Computed values

crystal  symmetry  system  functional  remark  energy measured from that of the P3m1 ordering with an unlike-pair fraction of 9% [meV/atom]
ordered CrW0.5Mo0.5N2  No. 156  P3m1 ordered phase, 14% dissimilar pairs  DFT (PBEsol)  doubtful: it includes the strain energy of another functional's geometry  3.062